DFT results

crystal	functional	remark	0 K bond dissociation energy [eV]
the gas-phase dissociation Zn(OMe)2 → Zn(OMe) + OCH3	CCSD(T)//ωB97X-D3(BJ)	not checked against measurements	3.71
gas-phase dissociation GeCl(NMe2) → GeCl + NMe2	r²SCAN-D4//ωB97X-D3(BJ)	not checked against measurements	3.17